Calculated properties

## 1T-CrTe2 (P-3m1)
r2SCAN+rVV10 results
average volume per atom: 26.1 Å³ per atom

## Mg2HfGeO6 (R3)
HSE06 results
average volume per atom: 10.5 Å³ per atom

## PbSnTe2 (Pmmm)
HSE06 results
configurational energy (Pmm2 ordering taken as zero): 0.327 meV/atom

## Ba3ZrTiRuO9 (Amm2)
r2SCAN results
density of states within about 0.4 eV of the Fermi energy: 0.127 states/eV per atom
electron spin polarization in an energy window around EF: -89.56 %
largest local magnetic moment (spin contribution): 1.239 μB